{"compound": "zinc-blende GaAs", "space_group": "F-43m", "system": "Te on As's site, charge +1", "method": "PBEsol", "distance from Te to Ga (the 4 nearest Ga) [Å]": 2.68, "stretching force constant between Te and Ga (the 4 nearest Ga) [eV/Å²]": 4.0}